Simulation summary

Q: What does r²SCAN+rVV10 give for amorphous Sn<sub>0.77</sub>Ge<sub>0.23</sub>O<sub>x</sub> (remark: a learned potential made the glass; this method failed its lab check; its conductivities tend to be low)?
A: The Allen-Feldman thermal conductivity (600 K) is 0.861 W/(m K).